zinc oxide ZnO (space group P6_3mc), I2-type BSF on (0001), in a short supercell / r²SCAN / expansion normal to the fault plane: 0.025 Å